Calculated properties

Calculations on tetragonal LiPrO2 (P4/mmm) with DFT (r2SCAN) yield a formation energy of -2.84 eV per atom.
With DFT-PBE, we obtain for BaMg2Au2 (I4/mmm) a density of 7.46 g/cm³, an energy above competing phases of -32 meV/atom, a cohesive energy of 2.83 eV/atom and a states at Fermi level of 0.46 per eV per atom.